DFT results

Crystal, Space group, Case, Functional, Remark, Result
Ti3Ga, "P63/mmc, hexagonal", lattice parameters set to Ti3Sn values, DFT (PBEsol), without LO-TO splitting, highest Γ-point phonon frequency 249 cm^-1
Zn4SSe2Te, "R3m, rhombohedral", -, Stillinger-Weber (force field), -, elastic stiffness coefficient c44 30.58 GPa; νH 0.320; polycrystalline longitudinal elastic wave velocity vl 5.184 km s⁻¹; transverse sound velocity vt of the polycrystalline aggregate 2.668 km s⁻¹; θD from the mean sound velocity 309.7 K
LaNiAl2, "Cmcm, orthorhombic", -, DFT (PBEsol), -, bulk modulus K 83 GPa
CaYAuTe3, "Cmcm, orthorhombic", -, r2SCAN meta-GGA, -, calculated density 6.658 g/cm^3; mean nearest-neighbor separation 2.900 Å; lattice constant a 4.282 Å; unit cell dimension b 14.47 Å; unit-cell edge length c 11.41 Å; mean interatomic distance between gold and its 4 nearest neighbouring atoms 2.781 Å